Calculated properties

Crystal, Symmetry, Functional, Average nearest-neighbor distance at the 2-coordinate As site [Å]
monoclinic Al4B4N7As, #6, rVV10, 1.962